{"compound": "As2CaEuGe", "space_group": "Cm", "method": "MACE-MPA-0 (machine-learned potential)", "G_Hill [GPa]": 22.02, "isotropic Young's modulus in the Voigt–Reuss–Hill (VRH) scheme [GPa]": 56.96, "Γ-point frequency of the computational cell's topmost phonon branch [cm⁻¹]": 207.8, "enthalpy of mixing ΔH_mix from the Cmc21 end members Ca2GeAs2 and Eu2GeAs2 [meV/atom]": 5.502, "isotropic Poisson ratio (VRH)": 0.293, "vL (polycrystal) [km s⁻¹]": 3.715}
{"compound": "CInSc3", "space_group": "R-3m", "system": "B at the C position (B_C), 1 out of 7", "method": "r2SCAN", "density of states within about 0.4 eV of the Fermi energy [states/eV per atom]": 0.414}
{"compound": "Cd3HgS6Zn2", "space_group": "P3m1", "system": "N at the S position (N_S) (site 5 of 6), 1 out of 18", "method": "PBEsol", "remark": "doubtful", "total spin moment ms of the cell [μB]": 0.287, "highest spin moment of any atom [μB]": 0.034}
{"compound": "Na3Ba3As2Bi", "space_group": "P-62m", "system": "(10-10) surface, 7.1 Å film", "method": "HISS+SOC", "calculated E_gap [eV]": 0.44}